Simulation summary

r2SCAN+rVV10 predicts that zinc-blende-type GaN alloyed with Ca and Nb at cation fractions of 25% and 12.5%, respectively (no applied stress, one SQS realization with cell contents Ga₃₀Ca₁₂Nb₆N₄₈) has an effective coordination number of Ga of 3.8, a mean bond length of Ga of 1.959 Å, an effective coordination number of Nb of 3.8, a mean bond length of Nb of 1.947 Å, an effective coordination number of Ca of 3.9 and a mean bond length of Ca of 2.296 Å.